Computed values

[transition-state theory on rev-vdW-DF2//r2SCAN+rVV10] bare W(110) surface, reaction Hf(NMe2)4 → C8H23HfN4* + H* (by C-H scission; Hf(NMe2)4 = tetrakis(dimethylamido)hafnium) at a full inhibitor layer of acetylacetone (enol) (bound by Hacac → C5H7O2* + ½ H2; 2.7 per nm²), in-plane cell area 1.48 nm², pressure of the gas 10 Pa (remark: not checked against measurements; a product has no bond to the surface, and might desorb; an unconfirmed saddle; assumes that the H is carried off; with estimated vibrations): log₁₀ of the net reaction rate per surface site (s⁻¹) at 150 °C, side reactions ignored = -19.6, log₁₀ of the net reaction rate per surface site (s⁻¹) at 250 °C, side reactions ignored = -17.2, log₁₀ of the net reaction rate per surface site (s⁻¹) at 350 °C, side reactions ignored = -15.5
[transition-state theory on rev-vdW-DF2//r2SCAN+rVV10] amorphous SiO2 surface with an OH density of 4.1 nm⁻², reaction O-H* + Ru(chd)(CO)3 → O-Ru(CO)3(chd·H)* (Ru(chd)(CO)3 = tricarbonyl(1,3-cyclohexadiene)ruthenium) at a full inhibitor layer of (dimethylamino)trimethylsilane (bound by SiMe3(NMe2) + H* → SiC3H9* + C2H7N; 2.8 per nm²), in-plane cell area 1.45 nm², pressure of the gas 10 Pa (remark: not checked against measurements; from a constrained structure, not a true saddle; one patch of a glass that a learned potential made; the final products' energy is unknown; the slab has a lower form; with estimated vibrations): log₁₀ of the net reaction rate per surface site (s⁻¹) at 150 °C, side reactions ignored = -53.6, log₁₀ of the net reaction rate per surface site (s⁻¹) at 250 °C, side reactions ignored = -43.7, log₁₀ of the net reaction rate per surface site (s⁻¹) at 350 °C, side reactions ignored = -36.9
[transition-state theory on r2SCAN+rVV10] bare Ru(0001), reaction RuO4 → RuO3* + O* at a full inhibitor layer of trichloro(propyl)silane (bound by Si(nPr)Cl3 → SiC3H7Cl* + 2 Cl*; 1.3 per nm²), less one molecule per cell,, 1.57 nm² cell, gas at 10 Pa (remark: not checked against measurements; from a constrained structure, not a true saddle; with estimated vibrations): log₁₀ of the net reaction rate per surface site (s⁻¹) at 150 °C, side reactions ignored = 4.3, log₁₀ of the net reaction rate per surface site (s⁻¹) at 250 °C, side reactions ignored = 4.3, log₁₀ of the net reaction rate per surface site (s⁻¹) at 350 °C, side reactions ignored = 4.2
[transition-state theory on r2SCAN+rVV10] amorphous Si3N4 with 4.3 NH2 and 4.3 NH per nm², reaction N-H* + AlMe2(OiPr) → N-AlMe(OiPr)* + CH4 (AlMe2(OiPr) = isopropoxodimethylaluminium), 1.16 nm² cell, gas at 10 Pa (remark: this method missed its lab check on sticking probabilities; its edge-sharing tetrahedra may be unusually reactive; one patch of a glass that a learned potential made; the slab has a lower form; with estimated vibrations): log₁₀ of the net reaction rate per surface site (s⁻¹) at 150 °C, side reactions ignored = -1.9, log₁₀ of the net reaction rate per surface site (s⁻¹) at 250 °C, side reactions ignored = 1.0, log₁₀ of the net reaction rate per surface site (s⁻¹) at 350 °C, side reactions ignored = 1.9, log₁₀ of the net reaction rate per surface site (s⁻¹) at 450 °C, side reactions ignored = 1.3
[transition-state theory on rev-vdW-DF2//r2SCAN+rVV10] amorphous Al2O3 surface with an OH density of 7.2 nm⁻², reaction O-H* + Hf(MeCp)2Me2 → O-Hf(MeCp)Me2* + MeCpH (Hf(MeCp)2Me2 = dimethylbis(methylcyclopentadienyl)hafnium), in-plane cell area 2.22 nm², pressure of the gas 10 Pa (remark: this method missed its lab check on sticking probabilities; includes a surface proton's move; one patch of a glass that a learned potential made; the slab has a lower form; with estimated vibrations): log₁₀ of the net reaction rate per surface site (s⁻¹) at 150 °C, side reactions ignored = -3.2, log₁₀ of the net reaction rate per surface site (s⁻¹) at 250 °C, side reactions ignored = -3.2, log₁₀ of the net reaction rate per surface site (s⁻¹) at 350 °C, side reactions ignored = -3.2, log₁₀ of the net reaction rate per surface site (s⁻¹) at 450 °C, side reactions ignored = -3.1
[transition-state theory on optB88-vdW//r2SCAN+rVV10] aminated monoclinic HfO2(001) with 3.8 × 10¹⁴ cm⁻² bridging NH2 and 3.8 × 10¹⁴ cm⁻² bridging OH, reaction N-H* + SiMe3(NMe2) → N-SiMe3* + HNMe2 (SiMe3(NMe2) = (dimethylamino)trimethylsilane), in-plane cell area 1.06 nm², pressure of the gas 10 Pa (remark: r2SCAN+rVV10 missed its lab check on sticking probabilities; a lower path may exist; the slab has a lower form): log₁₀ of the net reaction rate per surface site (s⁻¹) at 150 °C, side reactions ignored = -11.9, log₁₀ of the net reaction rate per surface site (s⁻¹) at 250 °C, side reactions ignored = -10.1, log₁₀ of the net reaction rate per surface site (s⁻¹) at 350 °C, side reactions ignored = -8.9, log₁₀ of the net reaction rate per surface site (s⁻¹) at 450 °C, side reactions ignored = -8.0
[transition-state theory on rev-vdW-DF2//r2SCAN+rVV10] bare Mo(110) surface, reaction [C4H9O3P]H* + MoOCl4 → [C4H9O3P]MoOCl3* + HCl at a full inhibitor layer of butylphosphonic acid (bound by BuPO3H2 → PC4H10O3* + ½ H2; 5.9 per nm²), in-plane cell area 1.54 nm², pressure of the gas 10 Pa (remark: not checked against measurements; each molecule is taken to wait as the bound ion; from a constrained structure, not a true saddle; its electronic state is in doubt; the adsorbed precursor is ionized, so this holds only at about one per cell; the final products' energy is unknown; with estimated vibrations): log₁₀ of the net reaction rate per surface site (s⁻¹) at 250 °C, side reactions ignored = -37.2, log₁₀ of the net reaction rate per surface site (s⁻¹) at 400 °C, side reactions ignored = -27.6, log₁₀ of the net reaction rate per surface site (s⁻¹) at 550 °C, side reactions ignored = -22.6
[transition-state theory on r2SCAN+rVV10] bare TiN(100), reaction C6H6 → C6H5* + H* (by C-H scission, on the surface's metal atoms), 1.16 nm² cell, gas at 10 Pa (remark: this method missed its lab check on sticking probabilities; assumes that the H is carried off; its electronic state is in doubt): log₁₀ of the net reaction rate per surface site (s⁻¹) at 150 °C, side reactions ignored = -9.9, log₁₀ of the net reaction rate per surface site (s⁻¹) at 250 °C, side reactions ignored = -7.7, log₁₀ of the net reaction rate per surface site (s⁻¹) at 350 °C, side reactions ignored = -6.1, log₁₀ of the net reaction rate per surface site (s⁻¹) at 450 °C, side reactions ignored = -4.9
[transition-state theory on r2SCAN+rVV10] hydroxylated monoclinic ZrO2(-111) with 4.5 bridging OH nm⁻², reaction [C4H10O3P]H* + MoCl5 → [C4H10O3P]MoCl4* + HCl at a full inhibitor layer of butylphosphonic acid (bound by BuPO3H2 + OH* → PC4H10O3* + H2O; 4.5 per nm²), less one molecule per cell,, in-plane cell area 1.33 nm², pressure of the gas 10 Pa (remark: not checked against measurements; a chelated product may be lower; an unconfirmed saddle; the reference layer relaxed to a lower form; the separated products may be too high; with estimated vibrations): log₁₀ of the net reaction rate per surface site (s⁻¹) at 250 °C, side reactions ignored = -3.0, log₁₀ of the net reaction rate per surface site (s⁻¹) at 400 °C, side reactions ignored = -2.5, log₁₀ of the net reaction rate per surface site (s⁻¹) at 550 °C, side reactions ignored = -2.1